Simulation summary

With r²SCAN+rVV10, we obtain for BaLa2Te3 (P-3m1) a field gradient Vzz (Ba) of -2.32 ×10²¹ V/m², a field gradient's asymmetry (Ba) of 0.00, a quadrupole coupling size (Ba) of 13.2 MHz, a highest NQR line (Ba) of 6.62 MHz, a field gradient Vzz (La) of 0.38 ×10²¹ V/m² and a field gradient's asymmetry (La) of 0.00. With r²SCAN, we obtain for Y7Ni3 (P63mc) a field gradient Vzz (Ni) of 6.48 ×10²¹ V/m², a field gradient's asymmetry (Ni) of 0.16, a quadrupole coupling size (Ni) of 25.4 MHz and a highest NQR line (Ni) of 12.8 MHz. Calculations on MgCo2Ga2 (P4/m) with r²SCAN yield a field gradient Vzz (Co) of -2.04 ×10²¹ V/m², a field gradient's asymmetry (Co) of 0.79, a quadrupole coupling size (Co) of 20.7 MHz, a highest NQR line (Co) of 4.15 MHz, a field gradient Vzz (Ga) of -3.42 ×10²¹ V/m² and a field gradient's asymmetry (Ga) of 0.41. Calculations on Rb2Pb2O3 (I213) with r²SCAN yield a field gradient Vzz (O) of 9.82 ×10²¹ V/m², a field gradient's asymmetry (O) of 0.07, a quadrupole coupling size (O) of 6.08 MHz and a highest NQR line (O) of 1.82 MHz. Calculations on Cs2LiSrBr5 (Cmc21) with r²SCAN+rVV10 yield a field gradient Vzz (Li) of 0.103 ×10²¹ V/m², a field gradient's asymmetry (Li) of 0.44, a quadrupole coupling size (Li) of 0.099 MHz, a highest NQR line (Li) of 0.051 MHz, a field gradient Vzz (Sr) of 3.35 ×10²¹ V/m² and a field gradient's asymmetry (Sr) of 0.83. With r²SCAN, we obtain for Rh2CoGa (P4/mmm) a field gradient Vzz (Rh) of -0.77 ×10²¹ V/m², a field gradient's asymmetry (Rh) of 0.07, a field gradient Vzz (Co) of -0.74 ×10²¹ V/m², a field gradient's asymmetry (Co) of 0.00, a quadrupole coupling size (Co) of 7.48 MHz and a highest NQR line (Co) of 1.60 MHz. With r²SCAN, we obtain for Zr8C3As2N3 (P-3m1) a field gradient Vzz (As) of -3.34 ×10²¹ V/m², a field gradient's asymmetry (As) of 0.00, a quadrupole coupling size (As) of 25.1 MHz and a highest NQR line (As) of 12.5 MHz. Calculations on CoP3O9 (P-1) with r²SCAN+U yield a field gradient Vzz (Co) of 13.0 ×10²¹ V/m², a field gradient's asymmetry (Co) of 0.04, a quadrupole coupling size (Co) of 132 MHz and a highest NQR line (Co) of 28.2 MHz. With r²SCAN+rVV10, we obtain for YPu3Te4 (Cmmm) a field gradient Vzz (Y) of -0.59 ×10²¹ V/m² and a field gradient's asymmetry (Y) of 0.60. Calculations on CaAgGe2 (P21/m) with r²SCAN yield a field gradient Vzz (Ca) of 0.43 ×10²¹ V/m², a field gradient's asymmetry (Ca) of 0.02, a quadrupole coupling size (Ca) of 0.421 MHz, a highest NQR line (Ca) of 0.090 MHz, a field gradient Vzz (Ag) of -1.82 ×10²¹ V/m² and a field gradient's asymmetry (Ag) of 0.73. With r²SCAN, we obtain for SrIn4Sn (P6/mmm) a field gradient Vzz (Sr) of -1.26 ×10²¹ V/m², a field gradient's asymmetry (Sr) of 0.00, a quadrupole coupling size (Sr) of 9.32 MHz, a highest NQR line (Sr) of 1.55 MHz, a field gradient Vzz (In) of 3.22 ×10²¹ V/m² and a field gradient's asymmetry (In) of 0.00. Calculations on LiAg2PSe4 (I-4) with r²SCAN yield a field gradient Vzz (Se) of 46.1 ×10²¹ V/m² and a field gradient's asymmetry (Se) of 0.19.